DFT results

S⁻ + PtS dissociation channel of isolated PtS2⁻ by ωB97M-V//ωB97X-D3(BJ) (remark: not checked against measurements; spin-contaminated) → dissociation energy D_0 4.29 eV
reactant complex of the gas-phase reaction MoO2Br2 + Si(OH)(OSiH3)3 → MoO2(OSi(OSiH3)3)Br + HBr, singlet; second reactant: a molecular model of a lone silanol; surface modeled: silica by ωB97X-D3(BJ) → ΔS(298 K, 1 bar) relative to separated reactants -205.4 J/(mol K), net Hirshfeld charge on the first reactant moiety -0.03 e
N_O defect in a W(110)/m-HfO2(010)/W(110) MIM structure with 5.6 additional O atoms per nm², d = 1.7 Å from the electrode's outermost plane, interface 1, 2 Hf + 2 W coordination, 9.4×10¹³ cm^-2 by r2SCAN meta-GGA (remark: one site in one model) → ΔN_Bader of the electrode due to the defect (positive for electrons gained) -0.30, shortest bond length of the N atom, to W 2.03 Å, net Bader charge of the N atom -1.60 e
bixbyite indium oxide, V_O-H_i, q = +1 by r2SCAN meta-GGA (remark: such values missed their lab check; the H fills the vacancy) → O 1s XPS binding energy shift from the pristine host (initial-state approximation, one atom 2.7 Å away from the defect center) 0.63 eV, initial-state O 1s core-level binding energy shift relative to pristine bulk for an atom 2.8 Å from the defect center (3rd highest value among 3 inequivalent site types at that distance) 0.42 eV, O 1s binding-energy shift from the defect-free crystal in the initial-state approximation (average of 2 atoms 2.8 Å from the defect center, 2nd highest shift of 3 distinct groups at that distance) 0.62 eV, initial-state O 1s core-level binding-energy shift relative to the perfect crystal (single atom 2.8 Å from the defect center, highest value among 3 inequivalent sites at that distance) 0.71 eV, initial-state contribution to the O 1s XPS binding-energy shift from the pristine crystal, averaged over 3 atoms 3.2 Å from the defect centre 0.38 eV, O 1s XPS binding energy shift from the pristine host (initial-state approximation, one atom 3.3 Å away from the defect center) 0.44 eV
HF attack on a SiH(GeH3)(SiH3)-GeH3 cluster representing SiGe with Si–Ge bond rupture in aqueous medium, with 3 extra explicit water molecules and 1 M etchant, via an associative route by PBE0-D3(BJ)/SMD//B3LYP-D4 (remark: this method missed its lab check; ωB97M-V's barriers for Ge and SiGe are far above those from measured etch rates) → activation free energy at 25 °C (largest rise from the reactants or any earlier minimum) 113.1 kJ/mol, base-10 logarithm of the per-bond Eyring rate in s⁻¹ at 25 °C and an etchant concentration of 1 mol L⁻¹ -7.0
amorphous phase of In-Ga-Zn-O with 1:4:1 cation stoichiometry, Zn atom (bonded to 4 O; 3.54 Å from the defect) at interstitial H (charge -1; as a hydroxyl; nearest metals Ga at 2.4 Å, Zn at 2.6 Å, In at 2.8 Å, In at 2.9 Å and Ga at 3.2 Å) by HSE06 on r2SCAN geometries (remark: such values missed their lab check; a learned potential made the glass; metals trap two of the electrons, and in HSE06 such forms are almost never as stable as charge +1) → ⁶⁷Zn quadrupole coupling C_Q (eQV_zz/h) 22.4 MHz
gaseous CH2ClBr, name: bromochloromethane by r2SCAN-D4//ωB97X-D3(BJ) (remark: not checked against measurements) → AEA to a weakly bound anionic complex of fragments 1.09 eV
the first intermediate in the aqueous cleavage of the Si-F bond of Si(OH)3-F by water (helped by NH3), 3 further explicit waters, etchant at 1 mol/L, associative path; at this point: adduct by ωB97M-V/SMD//B3LYP-D4 → Wiberg bond index of the Si–F bond to the leaving group 0.49, central Si atomic charge (IAO) 1.91 e, IAO atomic charge on the departing F atom -0.66 e
Mo-substitutional In in freestanding ML 2H-MoTe2 by dielectric-dependent range-separated hybrid r2SCAN → equilibrium charge state at midgap 0.00 e, most positive thermodynamically stable charge 1 e, lower limit of the stable charge-state range -2 e
amorphous phase of In-Ga-Zn-O with 2:1:1 cation stoichiometry, O atom (bonded to 2 In, 1 Ga and 1 Zn; 3.49 Å from the defect) at an O vacancy (charge +2; the missing O was bonded to 2 Ga and 1 Zn; nearest metals Zn at 2.0 Å, Ga at 2.2 Å, Ga at 2.3 Å, Ga at 2.5 Å and Ga at 3.3 Å) by HSE06 on r2SCAN geometries (remark: such values missed their lab check; a learned potential made the glass) → ¹⁷O quadrupolar coupling constant C_Q 2.36 MHz
pristine RuAl(110), surface Ru atom (bonded to H, 6 Al and 4 Ru, and to C of the adsorbate; 0.1 Å above the adsorbate-free surface's top heavy atom) beside reacted AlMe2(OiPr) (split into C4H10AlO (on Al and Ru) and CH3 (on Ru)), adsorption density 1.00 nm⁻² by PBEsol ΔSCF on r2SCAN+rVV10 geometries (remark: its lab check passed, but had no case like this; other products may be lower) → XPS chemical shift of Ru 3d5/2 from the substrate component 0.11 eV
bilayer α-In2Se3 with oppositely polarized layers (tetrahedral sides outward) in AbBcA BaCcB registry, under a normal load of 4 GPa, stacking sequence read from the bottom, uppercase = anion by rev-vdW-DF2 (remark: not checked against measurements; a layer's own planes slip at some shifts, so it may keep its form only by symmetry; sensitive to the choice of valence shells) → vdW gap d_vdW (atomic plane to atomic plane) 2.486 Å
amorphous phase of In-Ga-Zn-O with 1:2:1 cation stoichiometry, Zn atom (bonded to 4 O at 1.88 to 2.09 Å), pristine, quenched model 1 by r2SCAN with semicore states (remark: such values missed their lab check; a learned potential made the glass) → ⁶⁷Zn quadrupole coupling C_Q (eQV_zz/h) 52.2 MHz
clean Ge(001)-2×1, strained by −3.0% in its plane, reaction Si2H6(g) → Si2H5* + H* (dissociative adsorption) at the two atoms of one dimer (bare Ge and bare Ge), 2.41 nm² cell by r2SCAN+rVV10 (remark: this method missed its lab check on barriers) → activation barrier relative to the adsorbed state 0.51 eV, saddle-point energy relative to the separated reactants -0.01 eV, E_a,rev 1.75 eV, ΔE‡_overall, largest rise from any state to a subsequent one 0.51 eV
SiHMe3 adsorbed on β-Si3N4(0001) with 6.0 F and 6.0 NH per nm², molecular adsorption, coverage 0.67 nm⁻² by ωB97M-V//r2SCAN+rVV10 (remark: not checked against measurements) → adsorption energy E_ads (negative = exothermic) -0.61 eV
gaseous MoCp2Br2, name: dibromobis(cyclopentadienyl)molybdenum by B2GP-PLYP-D3(BJ)//ωB97X-D3(BJ) (remark: not checked against measurements) → vertical ionisation energy (VIE) 6.69 eV, first adiabatic ionization energy 6.50 eV, AEA to a weakly bound anionic complex of fragments 1.52 eV, VDE (fragmented anion, loosely held together) 3.34 eV
amorphous HfO2 surface with an OH density of 6.7 nm⁻², H2 adsorbed on a full inhibitor layer of bis(dimethylamino)dimethylsilane (bound by SiMe2(NMe2)2 + H* → SiC4H12N* + C2H7N; 1.7 per nm²), 1.19 nm² slab cell, gas phase at 10 Pa by transition-state theory on HSE06-D3(BJ)//r2SCAN+rVV10 (remark: r2SCAN+rVV10 missed its lab check on layers' densities and losses; one patch of a glass that a learned potential made) → log₁₀ of the equilibrium fractional surface coverage of the undissociated molecule at 250 °C, reactions excluded -6.8
corner-site Si–N bond hydrolysis of Si(OH)-NH in the Si4(NH)6 cage (cluster representing silicon nitride, H substituents on the other corners, water as solvent, H3PO4 as promoter), with 3 extra explicit water molecules and 1 M etchant, via an associative route by r2SCAN-D4/SMD//B3LYP-D4 (remark: this method missed its lab check; the change with temperature is unreliable; ωB97M-V's Si-N barriers are far below those from measured etch rates) → base-10 logarithm of the per-bond Eyring rate in s⁻¹ at 80 °C and an etchant concentration of 1 mol L⁻¹ 5.0, base-10 logarithm of the per-bond Eyring rate in s⁻¹ at 160 °C and an etchant concentration of 1 mol L⁻¹ 6.4
an adlayer of CH3O on Si-terminated Mo3Si(110), 1.35 nm² cell by rev-vdW-DF2 → work function Φ at 0.7 nm⁻² 4.63 eV, average Bader charge per adsorbate at a coverage of 0.7 nm⁻² -0.80 e, work function Φ at 3.0 nm⁻² 3.97 eV, average Bader charge per adsorbate at a coverage of 3.0 nm⁻² -0.80 e, work function Φ at 5.9 nm⁻² 3.63 eV, average Bader charge per adsorbate at a coverage of 5.9 nm⁻² -0.80 e
amorphous phase of In-Ga-Zn-O with 2:1:3 cation stoichiometry, O atom (bonded to 2 In and 2 Zn; to 3 In and 2 Zn without the defect; 2.82 Å from the defect) at an O vacancy holding one H (charge +1; as H on metal; the missing O was bonded to 1 In and 2 Zn; nearest metals Zn at 2.0 Å, Zn at 2.2 Å, In at 2.5 Å, Zn at 3.0 Å and In at 3.1 Å) by HSE06 on r2SCAN geometries (remark: such values missed their lab check; a learned potential made the glass) → ¹⁷O quadrupolar coupling constant C_Q -2.73 MHz
Ru(0001) surface with a 1/4 ML p(2×2) oxygen adlayer in hcp hollow sites, C atom (bonded to 2 C, and to 2 Ru of the surface; one of 2 alike) of intact adsorbed 3-hexyne, adsorption density 0.99 nm⁻² by PBEsol ΔSCF on r2SCAN+rVV10 geometries (remark: not checked against measurements) → core-level C 1s binding-energy shift (relative to C bonded to 2 C in gaseous hexyne, after adding the adsorbate-free surface's work function) -0.83 eV
H3PO4-assisted hydrolysis of the Si-O bond in Si(OH)3-OB(OH)2 (a borosilicate glass cluster model) in aqueous solution, with 3 extra explicit water molecules and 1 M etchant, via an associative route by LC-ωPBE-D3(BJ)/SMD//B3LYP-D4 (remark: this method missed its lab check) → G(reactant complex) − G(separated reactants) at 25 °C 20.4 kJ/mol, Gibbs energy of activation Δ‡G for TS1 measured from the isolated reactants (formation of the Si-O bond, 25 °C) 70.7 kJ/mol, ΔG of the first intermediate (adduct) vs. separated reactants at 25 °C 56.3 kJ/mol, Gibbs free energy change from the isolated reactants to the second transition state (involving 2 H transfers) at 25 °C 66.2 kJ/mol, ΔG of the second intermediate vs. separated reactants (adduct, 25 °C) 67.0 kJ/mol, ΔG‡ for Si-O cleavage with H transfer via TS3 measured from the separated reactants at 25 °C 65.8 kJ/mol
gaseous GeFCl2⁺, singlet, cation of: dichlorofluorogermyl radical by ωB97X-D3(BJ) → stockholder (Hirshfeld) charge on Ge 0.83 e, stockholder (Hirshfeld) charge on F -0.11 e, net charge on each Cl atom from Hirshfeld population analysis 0.14 e
interstitial O defect in a metal/orthorhombic Hf0.5Zr0.5O2/metal sandwich with W(001) as both electrodes, 1.9 Å from the outermost atomic plane of the electrode at interface 1, 7.5×10¹³ cm⁻² by HSE06 hybrid DFT (remark: one site in one model; not checked against measurements) → formation energy at the Fermi energy of the electrode, using the O2 molecule as the chemical potential reference -4.67 eV